{"formula": "amorphous InGaZnO4 of low density (5.53 g/cm³)", "case": "O atom (neighbours Zn at 1.86 Å (which has 3 O), In at 2.03 Å (4 O), In at 2.19 Å (6 O); 2.82 Å from the defect) at an O vacancy (charge +2; the missing O was bonded to 2 In and 1 Ga; nearest metals In at 2.4 Å, In at 2.5 Å, Ga at 2.9 Å, Ga at 3.0 Å and Zn at 3.1 Å)", "xc": "HSE06 on r²SCAN geometries", "remark": "such values missed their lab check; a learned potential made the glass", "¹⁷O quadrupole coupling C_Q (eQV_zz/h) [MHz]": 6.55, "η (EFG)": 0.48}
{"formula": "β-Si₃N₄(0001) surface terminated with 6.0 OH nm⁻² and 6.0 NH nm⁻²", "case": "reaction O-H* + Hf(MeCp)2Me(OMe) → O-Hf(MeCp)2(OMe)* + CH4 (Hf(MeCp)2Me(OMe) = methoxo(methyl)bis(methylcyclopentadienyl)hafnium), 10 Pa gas pressure, 1.50 nm² cell", "xc": "transition-state theory on optB88-vdW//r²SCAN+rVV10", "remark": "r2SCAN+rVV10 missed its lab check on sticking probabilities; a lower path may exist; the slab has a lower form; with estimated vibrations", "Arrhenius activation energy Ea with the adsorbed state as initial state, T = 250 °C [eV]": 0.80, "decadic logarithm of the rate coefficient in s⁻¹ for reaction out of the adsorbed state at 250 °C": 6.4, "log10 of the back-reaction rate constant in s⁻¹ at 250 °C": -9.6, "log10 of the reaction probability at 250 °C": -2.0}
{"formula": "clean Ir(111) surface", "case": "surface Ir atom (bonded to 9 Ir, and to 2 C of the adsorbate; level with the adsorbate-free surface's top heavy atom; one of 3 alike) beside reacted Ru(EtCp)2 (split into C14H17Ru (on Ir) and H (on Ir)), adsorbed at an areal density of 0.98/nm²", "xc": "PBEsol ΔSCF on r²SCAN+rVV10 geometries", "remark": "its lab check passed, but had no case like this; other products may be lower", "binding energy Eb of the iridium 4f7/2 level with respect to the Fermi energy after calibration to one experimental line [eV]": 60.64, "XPS chemical shift of Ir 4f7/2 from the substrate component [eV]": -0.17}
{"formula": "amorphous In-Ga-Zn oxide (In:Ga:Zn = 2:1:2)", "case": "Ga atom (bonded to 4 O; 3.43 Å from the defect) at an O vacancy holding one H (charge +1; as H on metal; the missing O was bonded to 3 In and 1 Ga; nearest metals Ga at 1.8 Å, In at 2.4 Å, In at 2.5 Å, In at 2.5 Å and Ga at 3.6 Å)", "xc": "LAK on r²SCAN geometries", "remark": "such values missed their lab check; a learned potential made the glass", "⁷¹Ga quadrupole coupling constant (C_Q) [MHz]": 24.8}
{"formula": "diamond-cubic Ge", "sg": "Fd-3m", "case": "C on Ge's site, at the measured lattice, charge 0, Td symmetry, atom: the defect's C, with 4 Ge as neighbours", "xc": "r²SCAN", "largest eigenvalue of the on-site force-constant matrix (all other atoms held fixed) [eV/Å²]": 10.8, "intermediate principal value of the onsite force-constant tensor Φii (all other atoms clamped) [eV/Å²]": 10.8, "self-force constant along the softest principal axis with the rest of the lattice frozen [eV/Å²]": 10.8}
{"formula": "Mo₂N", "sg": "I4₁/amd, No. 141", "case": "Wᵢ migration", "xc": "r²SCAN", "QTAIM charge of W in the ground-state configuration [e]": 0.87, "magnetic moment of W in the lowest-energy state [μ_B]": 0.0, "defect-induced volume change upon relaxation, lowest-energy state [Å³]": 21.5, "d_min(W-N) in the lowest-energy configuration [Å]": 2.09, "d_min(W-Mo) in the lowest-energy configuration [Å]": 2.61}
{"formula": "non-crystalline In–Ga–Zn oxide with [In]:[Ga]:[Zn] = 1:3:2", "case": "Ga atom (bonded to 4 O; 3.50 Å from the defect) at an O vacancy (charge +2; the missing O was bonded to 1 In and 2 Ga; nearest metals Ga at 2.2 Å, In at 2.6 Å, Ga at 3.0 Å, Zn at 3.4 Å and In at 3.5 Å)", "xc": "LAK on r²SCAN geometries", "remark": "such values missed their lab check; a learned potential made the glass; includes a lasting rearrangement of the glass", "⁷¹Ga quadrupole coupling constant (C_Q) [MHz]": 14.9}
{"formula": "Pca2₁ HfO₂ with 18.8% Sm on cation sites, compensated by vacancies on 4.69% of O sites", "case": "cell and ions relaxed to zero stress, single Hf₂₆Sm₆O₆₁ SQS cell", "xc": "r²SCAN+rVV10", "remark": "the polar phase is strongly distorted", "effective coordination number around Sm": 7.0, "average bond length lav of Sm [Å]": 2.355, "effective coordination number around Hf": 6.5, "average bond length lav of Hf [Å]": 2.128, "effective coordination number around O": 3.3, "average bond length lav of O [Å]": 2.152}
{"formula": "Sr₂Cu₂O₅", "sg": "Pbam, No. 55", "case": "after r2SCAN structural relaxation, unit cell with c < a < b", "xc": "r²SCAN + Boltzmann transport with a constant relaxation time", "remark": "this method missed its lab check on Hall coefficients for a constant mean free path; it has a gap, or nearly one, in some functional, so may be no metal; the mean Hall coefficient's sign depends on the scattering that is assumed; so anisotropic that a polycrystal's value can lie far from the mean", "initial slope dρ_H/dB of the ordinary Hall resistivity for B ∥ a at 295 K (negative if electron-like) [×10⁻¹⁰ m³/C]": -33.2, "low-field ordinary Hall constant at 295 K for a field applied along the b direction (positive if hole-like) [×10⁻¹⁰ m³/C]": -20.2, "ordinary part of the weak-field Hall coefficient at 295 K for H//c (RH < 0 if electron-like) [×10⁻¹⁰ m³/C]": 29.8, "direction-averaged initial slope dρ_H/dB of the ordinary Hall resistivity at 295 K (negative if electron-like) [×10⁻¹⁰ m³/C]": -7.88}
{"formula": "SiH4 adsorbed on Mo(110), with half a layer of O in threefold hollows (2×1)", "case": "coverage 0.89 per nm², intact", "xc": "RPBE", "remark": "not checked against measurements; at best metastable, as a reacted form is lower in r2SCAN+rVV10", "energy of adsorption, negative when adsorption is favorable [eV]": -0.02}
{"formula": "hydrogen-covered silicon (111) surface", "case": "reaction Si3H8(g) + H* → SiH3* + Si2H6(g) (exchange with a surface group; the molecule's Si atom gives one of its own H atoms to the leaving group, and takes the surface's) at a surface Si atom, 1.15 nm² surface cell", "xc": "r²SCAN+rVV10", "lower bound on the magnitude of the imaginary frequency at the transition state [cm^-1]": 32}
{"formula": "the gas-phase reaction SnH3(NHtBu) → SnH3(NH2) + Me2C=CH2", "xc": "ωB97M(2)//PBE0-D3(BJ)", "remark": "not checked against measurements", "enthalpy change of the reaction at 298 K [kJ mol⁻¹]": 65.7}